DFT results

DFT (r2SCAN) gives Sc2ZrCu (Cmcm) an E_form of -0.10 eV per atom. r2SCAN+rVV10 gives BiSnF5 (P21/c) an atomic volume of 15.0 Å3/atom. DFT (r2SCAN) gives orthorhombic WB an E_form of -0.36 eV per atom. In experiments on WB (I41/amd), the formation enthalpy is -17 kcal/mol (298 K). r2SCAN+U predicts that Co2GaF7 (P63/mmc) has an atomic volume of 12.3 Å3/atom. r2SCAN+rVV10 gives In2FeSe3S (Pc, #7) an E_form of -0.55 eV per atom. r2SCAN+D4 gives GeSb4Se4 (R-3m, #166) a theoretical density of 5.71 g/cm^3, a decomposition energy (negative if stable) of 44 meV/atom and a DOS at EF of 0.00 per eV per atom. DFT (r2SCAN) predicts that CaC2As2 (P-1, #2) has an E_form of -0.46 eV per atom. r2SCAN+U gives a (10-10)-oriented AlCuLa2O6 surface (R32, #155) a surface energy of 1.47 J m⁻². r2SCAN+U gives Ti4Mg3O8 (Immm, #71) a theoretical density of 4.24 g/cm^3, a decomposition energy (negative if stable) of 95 meV/atom and a DOS at EF of 0.08 per eV per atom. r2SCAN+rVV10 gives TiPtYTe5 (C2/m, #12) an atomic volume of 28.1 Å3/atom. DFT (r2SCAN) predicts that Rh4O3 (P-4m2, #115) (remark: the magnetic order is undecided) has a largest atomic magnetic moment of 0.06 μ_B, a magnetisation μ0M of 0.02 T, a Fermi-level spin polarization magnitude of 2 % and a lowest energy among non-FM spin configurations, referenced to FM of 0.0 meV per magnetic atom. r2SCAN+rVV10 gives ZnCdSb4 (F222, #22) (spin polarization neglected) an E_form of -0.01 eV per atom. DFT (r2SCAN) predicts that Hf3ScN5 (Cm, #8) has an atomic volume of 12.8 Å3/atom. DFT (r2SCAN) predicts that Ni2FeRe (Cmcm, #63) has an E_form of 0.07 eV per atom. r2SCAN+D4 predicts that a (001)-oriented As2Se3 surface (C2/m, #12) has a surface energy of 0.14 J m⁻². r2SCAN+rVV10 predicts that Au4MoTe2S2 (P-3) (no spin) has an E_form of -0.05 eV per atom. r2SCAN+rVV10 predicts that PdMgSb2Te2 (P21, #4) (spin polarization neglected) has a theoretical density of 6.72 g/cm^3, an atomization energy per atom of 3.18 eV per atom and a DOS at EF of 0.249 per eV per atom. DFT (r2SCAN) predicts that ZrSc2 (Cmcm, #63) has a theoretical density of 4.15 g/cm^3, an atomization energy per atom of 4.57 eV per atom and a DOS at EF of 1.242 per eV per atom. DFT (r2SCAN) predicts that a (11-6)-oriented Mn8Ba8O21 surface (C2, #5) (remark: perhaps lowered by a distortion) has a surface energy of 1.08 J m⁻². DFT (r2SCAN) gives a (211)-oriented BiAlTa6 surface (F4132, #210) a surface energy of 1.96 J m⁻². r2SCAN+U gives Ti2CrO6 (P-421m, #113) a theoretical density of 4.44 g/cm^3, a decomposition energy (negative if stable) of 39 meV/atom and a DOS at EF of 0.06 per eV per atom. DFT (r2SCAN) gives Ga7Fe9 (Cmmm, #65) an incompressibility of 140 GPa. hybrid DFT (HSE06) predicts that WTiMgO6 (P3, #143) has a calculated bandgap energy of 4.16 eV. r2SCAN+rVV10 gives Mn3S4 (C2/m, #12) an incompressibility of 40 GPa.